Relaxed structures from a DFT study of these cases:
- C on O's site with added H near the interface of amorphous Al2O3 on β-Ga2O3(-201)
- C on O's site near the interface of amorphous Al2O3 on β-Ga2O3(-201)

They can include metastable forms and reference structures, such as a clean host or a free molecule. Learned potentials proposed many of the starting structures, and made any amorphous part.

A periodic cell (Al48CGa60HO161, charge +2, net moment 1 μB), relaxed in r2SCAN:
271
Lattice="10.5862 0 0 0.3246 10.5813 0 0 0 25.3893" pbc="T T T"
Al 0.494 9.911 0.009
Ga 5.982 8.663 0.146
Ga 3.706 6.625 0.245
Ga 9.91 2.228 0.315
Ga 7.845 0.131 0.396
Ga 1.729 4.21 0.405
O 3.408 4.829 0.807
O 5.47 6.917 0.78
O 1.017 2.639 1.02
O 7.65 9.048 0.997
O 9.616 0.453 1.133
O 0.452 5.484 1.059
O 8.422 6.093 1.131
O 4.794 9.944 1.085
O 6.684 1.423 1.24
O 3.907 1.899 1.221
O 6.194 4.017 1.183
O 8.732 3.359 1.279
O 2.615 7.682 1.253
O 10.501 8.477 1.284
O 1.867 10.413 1.281
Ga 6.445 5.853 2.034
Ga 4.347 3.74 2.088
Ga 2.086 1.582 2.206
Ga 1.047 7.17 2.227
Ga 8.704 8.005 2.18
Ga 3.216 9.26 2.155
Ga 5.062 0.771 2.422
Ga 7.258 2.873 2.498
Ga 9.355 4.938 2.466
Ga 10.845 10.095 2.603
O 2.752 3.193 3.136
O 4.93 5.29 3.14
O 7.124 7.339 3.132
O 9.886 6.701 3.236
O 3.31 0.366 3.274
O 5.498 2.496 3.326
O 7.665 4.61 3.344
O 2.066 6.016 3.401
O 4.288 8.165 3.386
O 1.489 8.819 3.38
O 9.261 9.436 3.432
O 0.629 1.063 3.452
O 10.505 3.892 3.497
O 6.46 10.226 3.479
O 8.335 1.741 3.565
Ga 3.769 6.484 3.95
Ga 1.638 4.344 4.032
Ga 5.982 8.511 4.002
Ga 7.79 0.083 4.14
Ga 10.011 2.24 4.138
Ga 3.147 0.518 5.132
Ga 9.71 6.884 5.108
Ga 5.334 2.642 5.184
Ga 7.521 4.765 5.198
Ga 1.334 8.96 5.221
O 4.848 0.953 5.693
O 7.034 3.076 5.727
O 9.23 5.202 5.693
O 0.803 7.285 5.712
O 3.021 9.43 5.722
O 3.62 6.606 5.844
O 2.012 1.72 5.924
O 4.179 3.841 5.914
O 1.447 4.488 5.892
O 6.359 5.959 5.913
O 8.55 8.051 5.915
O 5.815 8.702 5.875
O 10.731 10.176 5.93
O 7.63 0.261 5.973
O 9.825 2.395 5.972
Ga 0.449 1.137 6.948
Ga 2.627 3.254 6.936
Ga 4.803 5.383 6.916
Ga 1.851 6.234 6.914
Ga 6.997 7.482 6.935
Ga 4.046 8.351 6.913
Ga 9.176 9.591 6.947
Ga 8.046 2.028 6.995
Ga 10.239 4.143 6.958
Ga 6.197 10.482 6.95
O 3.051 5.022 7.946
O 5.218 7.121 7.948
O 2.474 7.775 7.935
O 9.249 0.776 7.967
O 6.482 1.45 8.003
O 0.869 2.908 7.953
O 8.676 3.569 8.002
O 0.304 5.659 7.973
O 7.396 9.222 7.956
O 4.66 9.889 7.958
O 1.476 0.062 8.156
O 3.659 2.2 8.189
O 5.833 4.332 8.201
O 8.018 6.407 8.198
O 10.199 8.531 8.18
Ga 3.167 0.505 8.718
Ga 9.719 6.848 8.738
Ga 1.316 8.964 8.723
Ga 5.332 2.666 8.77
Ga 7.517 4.75 8.809
Ga 9.104 0.923 9.812
Ga 0.71 3.055 9.8
Ga 2.894 5.17 9.796
Ga 5.078 7.262 9.805
Ga 7.267 9.337 9.804
O 0.206 1.381 10.344
O 2.4 3.5 10.381
O 4.571 5.603 10.417
O 6.773 7.671 10.385
O 8.921 9.838 10.402
O 3 0.643 10.561
O 7.936 2.101 10.628
O 10.119 4.245 10.569
O 1.757 6.341 10.64
O 9.586 6.998 10.598
O 3.933 8.452 10.596
O 1.162 9.104 10.575
O 6.096 10.551 10.572
O 5.213 2.823 10.669
O 7.355 4.841 10.701
Ga 6.327 1.471 11.501
Ga 1.216 0.301 11.576
Ga 3.385 2.42 11.621
Ga 8.623 3.651 11.624
Ga 10.744 5.783 11.602
Ga 2.365 7.901 11.607
Ga 9.994 8.761 11.617
Ga 4.519 9.994 11.616
Ga 5.563 4.596 11.72
Ga 7.792 6.648 11.673
O 4.411 1.125 12.639
O 1.837 1.831 12.586
O 8.473 8.132 12.643
O 2.757 9.619 12.612
O 10.581 10.327 12.581
O 4.025 3.98 12.712
O 9.024 5.443 12.709
O 6.224 6.099 12.695
O 0.626 7.571 12.708
O 9.551 2.531 12.82
O 1.133 4.686 12.811
O 5.693 9.018 12.818
O 3.402 6.905 12.925
O 6.995 3.469 13.128
Ga 8.813 0.802 13.237
C 6.814 2.146 13.28
Ga 0.652 2.978 13.341
Ga 2.793 5.23 13.325
Ga 7.464 9.543 13.332
Ga 5.122 7.381 13.42
Al 4.487 1.275 14.395
H 8.058 3.711 14.366
Al 2.687 9.798 14.356
Al 8.992 5.735 14.478
Al 0.467 7.807 14.474
O 6.24 1.737 14.556
O 4.315 10.23 14.892
O 10.607 6.182 15.04
O 1.218 0.296 15.13
O 9.001 1.061 15.142
O 8.631 4.077 15.095
O 2.063 8.318 15.104
O 0.661 2.954 15.181
O 2.572 5.143 15.178
O 7.919 6.912 15.234
O 3.431 2.383 15.323
O 5.214 7.523 15.277
O 9.92 8.891 15.321
O 7.171 9.578 15.267
O 5.459 4.677 15.799
Al 3.772 4.073 15.883
Al 7.242 0.735 16.038
Al 1.753 1.752 16.038
Al 10.495 10.456 16.045
Al 9.588 2.726 16.07
Al 6.404 6.477 16.106
Al 5.447 9.216 16.05
Al 1.105 5.405 16.264
Al 8.433 8.418 16.35
O 7.767 2.411 16.833
Al 6.704 3.832 16.784
O 5.48 0.324 16.943
Al 2.271 8.417 16.893
O 10.594 1.458 17.049
O 10.495 4.312 17.156
O 7.317 5.42 17.247
O 3.882 9.107 17.219
O 8.625 10.267 17.206
O 1.489 6.853 17.294
O 6.669 8.046 17.308
O 3.079 4.134 17.478
O 0.922 9.494 17.472
O 2.427 1.081 17.589
O 9.35 7.341 17.674
Al 3.923 0.181 17.855
O 5.799 3.557 18.319
Al 0.745 0.496 18.413
Al 8.519 5.942 18.397
Al 0.371 7.538 18.634
Al 4.169 4.065 18.78
Al 8.021 0.351 18.867
Al 10.412 4.073 18.886
O 8.634 4.185 19.127
Al 6.714 8.171 19.114
O 9.595 0.81 19.471
Al 7.148 3.336 19.525
O 10.662 5.788 19.498
O 4.376 0.292 19.617
O 6.882 1.591 19.561
O 2.174 7.837 19.636
O 4.356 5.513 19.727
O 7.605 6.702 19.727
O 5.008 8.229 19.708
O 7.763 9.471 19.726
O 0.717 2.864 19.76
O 1.35 0.092 19.986
O 3.743 2.865 20.044
O 10.374 8.566 19.971
Al 3.671 7.088 20.128
Al 5.194 1.728 20.281
Al 2.132 3.041 20.794
Al 4.432 9.573 20.78
Al 0.116 1.226 20.92
Al 1.342 9.055 20.858
O 6.22 3.78 20.972
Al 9.128 9.375 21.029
Al 0.419 5.804 21.259
Al 5.179 5.31 21.369
Al 8.082 6.423 21.433
O 1.805 4.661 21.583
O 9.348 5.181 21.83
O 4.162 6.814 21.834
O 2.979 9.353 21.805
O 1.661 1.824 21.937
O 10.621 10.228 21.868
O 5.455 1.468 22.002
O 0.963 7.294 21.998
O 8.724 7.933 22.031
O 5.628 9.288 22.039
O 9.546 2.179 22.135
O 6.501 6.247 22.114
O 8.2 10.533 22.229
O 4.398 4.288 22.629
Al 6.229 0.025 22.748
Al 5.747 3.09 22.818
Al 9.004 3.691 22.905
Al 5.543 7.643 22.861
Al 2.772 4.747 23.12
Al 9.296 0.626 23.195
O 7.309 3.709 23.52
Al 3.153 9.4 23.599
Al 1.808 1.712 23.681
Al 1.05 7.327 23.737
Al 8.678 8.192 23.799
O 6.955 7.94 24.021
O 3.126 0.529 24.092
O 2.16 3.405 24.102
O 2.302 6.11 24.171
O 4.335 8.173 24.194
O 1.563 8.926 24.247
O 0.286 1.002 24.298
O 9.943 6.966 24.26
O 5.385 2.418 24.433
O 9.883 4.079 24.396
O 9.46 9.688 24.358
O 6.265 10.482 24.488
O 8.311 1.617 24.605
Al 4.566 0.973 25.151
Al 6.935 2.892 25.22
Al 9.643 5.58 25.307

A periodic cell (Al48CGa60HO161, charge +1), relaxed in r2SCAN:
271
Lattice="10.5862 0 0 0.3246 10.5813 0 0 0 25.3893" pbc="T T T"
Al 0.464 9.919 0.033
Ga 5.964 8.675 0.125
Ga 3.674 6.653 0.219
Ga 7.825 0.138 0.426
Ga 9.875 2.247 0.356
Ga 1.687 4.231 0.443
O 3.375 4.852 0.824
O 5.442 6.937 0.786
O 7.598 9.07 1.038
O 0.982 2.667 1.087
O 0.397 5.511 1.075
O 4.759 9.951 1.101
O 9.586 0.464 1.185
O 3.877 1.91 1.233
O 6.199 4.013 1.154
O 8.384 6.128 1.161
O 6.645 1.43 1.261
O 2.604 7.689 1.281
O 10.483 8.486 1.31
O 1.844 10.424 1.313
O 8.809 3.381 1.412
Ga 6.451 5.878 2.019
Ga 4.335 3.757 2.085
Ga 2.073 1.597 2.23
Ga 1.034 7.18 2.241
Ga 8.685 8.017 2.184
Ga 3.208 9.271 2.161
Ga 5.061 0.789 2.415
Ga 7.263 2.894 2.477
Ga 9.375 4.941 2.478
Ga 10.835 10.108 2.631
O 4.934 5.304 3.132
O 2.76 3.205 3.169
O 7.116 7.353 3.157
O 3.309 0.384 3.293
O 5.497 2.524 3.33
O 9.887 6.71 3.256
O 7.657 4.633 3.356
O 2.064 6.029 3.429
O 4.279 8.186 3.413
O 1.48 8.827 3.404
O 0.623 1.072 3.492
O 9.251 9.44 3.459
O 6.445 10.254 3.509
O 8.315 1.765 3.603
O 10.514 3.927 3.574
Ga 3.777 6.494 3.95
Ga 5.98 8.531 4.006
Ga 7.784 0.098 4.149
Ga 10.001 2.261 4.146
Ga 1.653 4.355 4.067
Ga 3.176 0.529 5.145
Ga 9.741 6.882 5.122
Ga 5.36 2.658 5.184
Ga 7.543 4.771 5.201
Ga 1.364 8.96 5.239
O 4.875 0.972 5.717
O 9.245 5.212 5.731
O 0.827 7.291 5.746
O 3.047 9.442 5.743
O 7.052 3.09 5.761
O 4.212 3.851 5.946
O 1.479 4.5 5.933
O 6.392 5.962 5.944
O 3.65 6.615 5.862
O 8.594 8.051 5.943
O 5.849 8.709 5.889
O 7.665 0.264 5.993
O 2.049 1.725 5.962
O 9.852 2.397 5.997
O 10.77 10.172 5.971
Ga 4.834 5.395 6.94
Ga 1.881 6.245 6.948
Ga 7.038 7.485 6.944
Ga 4.078 8.356 6.923
Ga 0.483 1.142 6.968
Ga 8.087 2.034 7.006
Ga 2.662 3.265 6.965
Ga 10.27 4.155 6.982
Ga 9.216 9.589 6.965
Ga 6.235 10.486 6.955
O 9.29 0.781 7.998
O 6.533 1.445 8.02
O 0.905 2.917 7.981
O 8.717 3.573 8.03
O 3.088 5.042 7.984
O 0.332 5.673 8.007
O 5.256 7.133 7.971
O 2.5 7.794 7.954
O 7.446 9.22 7.963
O 4.693 9.896 7.952
O 1.507 0.074 8.199
O 3.702 2.21 8.216
O 5.872 4.343 8.231
O 8.062 6.425 8.23
O 10.222 8.553 8.25
Ga 3.212 0.508 8.723
Ga 5.386 2.665 8.77
Ga 7.561 4.763 8.821
Ga 9.759 6.858 8.794
Ga 1.353 8.974 8.766
Ga 9.168 0.954 9.838
Ga 0.78 3.076 9.827
Ga 2.949 5.19 9.844
Ga 5.133 7.262 9.831
Ga 7.334 9.309 9.801
O 0.268 1.405 10.392
O 2.477 3.503 10.398
O 4.643 5.598 10.44
O 6.833 7.662 10.415
O 8.923 9.908 10.504
O 6.087 10.49 10.478
O 3.055 0.637 10.571
O 10.227 4.303 10.599
O 1.793 6.386 10.64
O 3.944 8.438 10.585
O 1.188 9.132 10.629
O 8.024 2.158 10.651
O 5.332 2.765 10.675
O 7.444 4.875 10.714
O 9.628 7.044 10.665
Ga 6.422 1.351 11.424
Ga 1.294 0.31 11.603
Ga 3.499 2.417 11.618
Ga 8.731 3.724 11.638
Ga 4.55 9.97 11.591
Ga 5.677 4.577 11.72
Ga 0.25 5.833 11.677
Ga 7.867 6.68 11.735
Ga 2.406 7.904 11.654
Ga 10.039 8.796 11.683
O 4.542 1.116 12.62
O 1.959 1.827 12.596
O 2.806 9.618 12.645
O 10.632 10.37 12.636
O 4.137 3.953 12.658
O 6.301 6.096 12.712
O 8.475 8.242 12.681
O 9.743 2.666 12.833
O 1.31 4.747 12.84
O 9.143 5.488 12.762
O 0.651 7.606 12.79
O 5.645 8.921 12.789
H 7.13 2.557 12.891
O 3.436 6.879 12.938
O 7.076 3.534 13.044
C 7.205 0.816 13.181
Ga 0.858 3.054 13.33
Ga 9.148 0.998 13.384
Ga 2.988 5.175 13.445
Ga 7.316 9.459 13.401
Ga 5.134 7.308 13.453
Al 4.636 1.131 14.376
Al 2.773 9.74 14.412
O 6.487 1.404 14.469
Al 9.208 5.551 14.574
Al 0.552 7.726 14.607
O 4.446 10.105 14.885
Al 7.088 3.335 14.96
O 8.788 3.936 15.148
O 0.234 6.053 15.111
O 1.36 0.305 15.155
O 9.223 1.157 15.246
O 0.957 2.969 15.17
O 2.15 8.278 15.177
O 3.699 2.3 15.345
O 5.723 4.487 15.276
O 2.952 5.085 15.257
O 8.012 6.661 15.304
O 5.322 7.371 15.307
O 7.287 9.433 15.301
O 9.969 8.827 15.448
Al 6.415 6.081 15.917
Al 2.02 1.735 15.966
Al 7.206 0.631 16.141
Al 9.962 2.825 16.076
Al 4.108 3.929 16.119
Al 5.542 9.04 16.159
Al 10.483 10.454 16.227
Al 1.435 5.236 16.436
Al 8.435 8.205 16.353
O 7.304 2.457 16.556
O 5.579 0.184 16.94
Al 2.318 8.386 16.988
O 0.12 1.493 17.169
O 10.611 4.218 17.155
O 6.749 8.107 17.349
O 3.947 9.085 17.26
O 8.696 10.457 17.298
O 2.677 4.213 17.41
O 6.881 5.302 17.418
O 1.51 6.841 17.355
O 1.045 9.572 17.452
O 2.642 1.105 17.552
O 5.051 3.536 17.722
O 9.304 7.18 17.68
Al 4.099 0.164 17.904
Al 6.873 3.431 18.02
Al 1.101 0.531 18.305
Al 8.235 5.902 18.35
Al 0.318 7.398 18.707
Al 3.771 4.128 18.757
O 8.498 4.15 18.801
Al 7.795 0.479 18.932
Al 10.264 4.069 18.869
O 6.681 1.902 19.092
Al 6.637 8.214 19.131
O 10.671 5.721 19.547
O 4.421 0.434 19.642
O 2.101 7.909 19.621
O 4.147 5.564 19.684
O 7.516 6.749 19.724
O 4.931 8.318 19.717
O 7.548 9.575 19.748
O 0.485 2.852 19.849
O 10.302 8.574 19.921
O 1.181 0.181 19.959
O 9.149 0.663 19.959
O 3.485 2.918 20.008
Al 3.597 7.18 20.144
Al 5.252 2.069 20.249
Al 1.946 3.045 20.84
Al 1.244 9.103 20.842
Al 4.441 9.71 20.79
Al 10.543 1.254 20.942
O 5.832 3.713 20.935
Al 9.079 9.561 20.919
Al 5.03 5.288 21.339
Al 0.321 5.789 21.305
Al 7.994 6.468 21.414
O 1.665 4.639 21.669
O 9.238 5.199 21.828
O 4.087 6.85 21.822
O 2.934 9.417 21.754
O 5.44 1.461 21.942
O 8.659 8 21.944
O 10.626 10.205 21.942
O 1.567 1.805 21.972
O 0.907 7.292 21.992
O 6.406 6.228 22.074
O 5.56 9.305 22.083
O 9.505 2.187 22.252
O 8.159 10.518 22.337
O 4.29 4.374 22.741
Al 6.173 0.054 22.754
Al 5.617 3.114 22.75
Al 5.486 7.633 22.837
Al 8.895 3.711 22.91
Al 9.268 0.628 23.239
Al 2.656 4.745 23.172
O 7.193 3.688 23.484
Al 3.104 9.399 23.554
Al 1.738 1.707 23.699
Al 0.982 7.353 23.728
Al 8.628 8.271 23.697
O 6.918 7.944 24
O 3.057 0.518 24.101
O 2.065 3.397 24.156
O 2.202 6.12 24.213
O 9.871 7.021 24.242
O 4.271 8.156 24.192
O 1.527 8.937 24.256
O 0.237 1.012 24.371
O 5.272 2.397 24.393
O 9.756 4.131 24.416
O 9.416 9.709 24.417
O 6.201 10.485 24.504
O 8.258 1.659 24.68
Al 4.489 0.958 25.148
Al 6.813 2.869 25.146
Al 9.582 5.643 25.303

A periodic cell (Al48CGa60HO161, charge +1), relaxed in r2SCAN:
271
Lattice="10.5862 0 0 0.3246 10.5813 0 0 0 25.3893" pbc="T T T"
Al 0.463 9.921 0.035
Ga 5.963 8.679 0.122
Ga 3.67 6.659 0.216
Ga 7.824 0.141 0.428
Ga 9.873 2.252 0.357
Ga 1.683 4.237 0.439
O 3.37 4.857 0.828
O 5.438 6.943 0.789
O 7.593 9.076 1.044
O 0.978 2.676 1.092
O 0.392 5.515 1.081
O 4.754 9.955 1.105
O 9.584 0.468 1.188
O 3.872 1.914 1.235
O 6.198 4.017 1.153
O 8.381 6.135 1.165
O 6.642 1.433 1.265
O 2.602 7.69 1.287
O 10.479 8.488 1.318
O 1.839 10.428 1.32
O 8.813 3.384 1.424
Ga 6.449 5.884 2.018
Ga 4.33 3.763 2.086
Ga 2.068 1.605 2.234
Ga 1.031 7.183 2.245
Ga 8.682 8.022 2.188
Ga 3.204 9.276 2.162
Ga 5.056 0.795 2.414
Ga 7.26 2.901 2.476
Ga 9.376 4.946 2.479
Ga 10.831 10.114 2.636
O 4.932 5.309 3.134
O 2.756 3.21 3.177
O 7.111 7.359 3.162
O 3.303 0.391 3.299
O 5.491 2.531 3.33
O 9.881 6.712 3.269
O 7.654 4.643 3.356
O 2.058 6.034 3.44
O 4.273 8.193 3.42
O 1.476 8.831 3.409
O 0.615 1.082 3.5
O 9.245 9.449 3.461
O 6.436 10.263 3.516
O 8.307 1.776 3.613
O 10.508 3.938 3.593
Ga 3.773 6.499 3.951
Ga 5.975 8.538 4.007
Ga 7.778 0.106 4.147
Ga 1.651 4.359 4.079
Ga 9.993 2.272 4.153
Ga 9.734 6.878 5.134
Ga 3.169 0.537 5.152
Ga 5.344 2.67 5.181
Ga 7.529 4.787 5.196
Ga 1.363 8.959 5.244
O 4.867 0.985 5.726
O 7.037 3.107 5.757
O 9.227 5.212 5.761
O 0.818 7.293 5.762
O 3.042 9.45 5.755
O 4.194 3.859 5.944
O 1.466 4.503 5.949
O 6.385 5.978 5.946
O 3.643 6.622 5.865
O 8.588 8.064 5.94
O 5.843 8.725 5.894
O 7.662 0.279 5.994
O 2.037 1.735 5.969
O 9.83 2.411 6.014
O 10.769 10.179 5.965
Ga 4.82 5.407 6.934
Ga 7.025 7.512 6.942
Ga 4.077 8.363 6.934
Ga 0.483 1.143 6.969
Ga 8.071 2.038 6.981
Ga 2.648 3.276 6.977
Ga 10.25 4.154 7.013
Ga 1.873 6.241 6.961
Ga 9.215 9.591 6.958
Ga 6.229 10.502 6.965
O 9.3 0.774 7.99
O 6.531 1.474 8.022
O 0.874 2.921 8.006
O 3.082 5.042 7.996
O 0.314 5.674 8.022
O 5.257 7.14 7.978
O 2.504 7.788 7.955
O 7.446 9.252 7.976
O 4.693 9.906 7.964
O 8.655 3.562 8.089
O 1.507 0.072 8.204
O 3.685 2.213 8.217
O 5.85 4.356 8.22
O 8.067 6.47 8.211
O 10.231 8.57 8.254
Ga 3.208 0.512 8.74
Ga 5.36 2.676 8.773
Ga 7.518 4.846 8.807
Ga 9.761 6.88 8.805
Ga 1.37 8.965 8.773
H 7.978 2.624 9.68
Ga 9.316 0.789 9.823
Ga 5.145 7.244 9.848
Ga 7.307 9.364 9.822
Ga 0.757 3.088 9.863
Ga 2.986 5.178 9.867
O 0.332 1.376 10.403
O 2.474 3.496 10.399
O 6.843 7.69 10.405
O 8.115 2.13 10.51
O 4.676 5.581 10.47
O 8.942 9.86 10.528
O 6.119 10.566 10.527
O 3.08 0.636 10.588
O 1.811 6.373 10.643
O 3.959 8.438 10.582
O 1.206 9.12 10.632
O 5.355 2.773 10.664
O 10.192 4.276 10.656
O 7.469 4.899 10.689
O 9.645 7.034 10.671
Ga 1.337 0.29 11.639
Ga 6.37 1.455 11.617
Ga 3.498 2.43 11.629
Ga 4.59 9.969 11.58
Ga 0.263 5.81 11.667
Ga 7.864 6.694 11.72
Ga 2.425 7.894 11.656
Ga 10.063 8.761 11.718
Ga 8.671 3.795 11.83
Ga 5.739 4.542 11.812
O 4.576 1.145 12.637
O 1.982 1.818 12.615
O 10.664 10.344 12.638
O 4.125 3.953 12.659
O 6.317 6.13 12.719
O 8.497 8.21 12.697
O 2.836 9.61 12.652
O 9.767 2.61 12.794
O 1.308 4.734 12.847
O 9.151 5.499 12.779
O 0.672 7.589 12.8
O 5.652 8.913 12.785
O 7.044 3.479 12.878
O 3.436 6.875 12.946
C 7.253 0.732 13.177
Ga 0.861 3.037 13.333
Ga 9.164 0.962 13.382
Ga 2.985 5.171 13.449
Ga 7.329 9.415 13.42
Ga 5.129 7.313 13.461
Al 4.668 1.111 14.4
O 6.531 1.374 14.441
Al 2.792 9.727 14.423
Al 9.222 5.544 14.588
Al 0.567 7.716 14.619
Al 7.095 3.271 14.754
O 4.468 10.081 14.881
O 8.794 3.902 15.058
O 0.248 6.042 15.116
O 1.376 0.293 15.155
O 9.245 1.136 15.24
O 0.954 2.96 15.169
O 5.739 4.433 15.206
O 2.165 8.266 15.187
O 3.703 2.278 15.341
O 2.965 5.077 15.26
O 8.024 6.645 15.307
O 5.34 7.345 15.314
O 7.297 9.405 15.317
O 9.978 8.813 15.455
Al 6.424 6.013 15.849
Al 2.016 1.73 15.972
Al 7.227 0.639 16.13
Al 9.939 2.808 16.057
Al 4.122 3.905 16.092
Al 5.565 9.02 16.172
Al 10.493 10.441 16.231
Al 1.436 5.218 16.436
Al 8.432 8.192 16.358
O 7.33 2.467 16.488
O 5.585 0.196 16.918
Al 2.331 8.373 17
O 10.586 4.21 17.136
O 0.135 1.486 17.162
O 3.961 9.078 17.263
O 8.708 10.467 17.3
O 2.662 4.184 17.402
O 6.868 5.298 17.384
O 1.514 6.828 17.358
O 6.763 8.129 17.372
O 1.055 9.561 17.455
O 2.652 1.096 17.552
O 5.05 3.537 17.689
O 9.302 7.169 17.681
Al 4.113 0.163 17.895
Al 6.878 3.425 17.947
Al 1.112 0.525 18.301
Al 8.209 5.901 18.333
Al 3.772 4.124 18.736
Al 0.312 7.389 18.703
O 8.486 4.153 18.78
Al 7.797 0.483 18.926
Al 10.251 4.068 18.855
O 6.68 1.909 19.059
Al 6.639 8.22 19.142
O 10.675 5.714 19.543
O 4.432 0.431 19.636
O 2.106 7.91 19.617
O 4.148 5.558 19.676
O 7.51 6.744 19.721
O 4.933 8.316 19.723
O 0.479 2.856 19.843
O 7.549 9.583 19.756
O 10.303 8.572 19.918
O 1.178 0.183 19.958
O 9.143 0.667 19.965
O 3.491 2.917 19.995
Al 3.599 7.175 20.139
Al 5.264 2.071 20.237
Al 1.949 3.046 20.825
Al 1.245 9.104 20.835
Al 4.441 9.711 20.787
Al 10.542 1.258 20.938
O 5.835 3.71 20.938
Al 9.079 9.563 20.916
Al 5.031 5.284 21.333
Al 0.322 5.783 21.299
Al 7.993 6.464 21.409
O 1.668 4.636 21.664
O 9.238 5.197 21.828
O 4.085 6.844 21.819
O 2.932 9.419 21.752
O 5.447 1.458 21.935
O 8.657 7.998 21.939
O 10.626 10.206 21.942
O 1.568 1.81 21.966
O 0.906 7.287 21.99
O 6.405 6.227 22.073
O 5.554 9.304 22.086
O 9.505 2.187 22.257
O 8.16 10.51 22.347
Al 5.616 3.112 22.744
O 4.289 4.372 22.739
Al 6.171 0.052 22.753
Al 5.483 7.629 22.833
Al 8.894 3.712 22.91
Al 9.27 0.626 23.239
Al 2.655 4.745 23.167
O 7.191 3.687 23.485
Al 3.101 9.399 23.55
Al 1.735 1.71 23.692
Al 0.979 7.353 23.724
Al 8.625 8.277 23.69
O 6.916 7.947 23.999
O 3.052 0.519 24.1
O 2.062 3.398 24.155
O 2.196 6.117 24.214
O 9.868 7.026 24.242
O 4.267 8.153 24.191
O 1.525 8.935 24.259
O 0.237 1.014 24.373
O 5.267 2.397 24.39
O 9.75 4.134 24.421
O 9.416 9.711 24.422
O 6.195 10.486 24.506
O 8.256 1.662 24.686
Al 4.482 0.96 25.146
Al 6.807 2.87 25.143
Al 9.578 5.65 25.304
